Computed values

Compound, Case, Theory, Remark, "ε(0/-1) − E_VBM, 4H-SiC [eV]", 0/-1 transition level below the CBM of 4H-SiC [eV]
C interstitial near the SiO2/4H-SiC(11-20) interface, "in amorphous SiO2, 4.7 Å from interface 1, coordinated by 2 O and 1 Si in charge state +2 and by 1 O and 2 Si in charge state -2", DFT-HSE06, one site in one model; includes a wider rearrangement of the stack; not converged with the cell's size; its depth differs with its charge; this method missed its lab check, 2.59, 0.55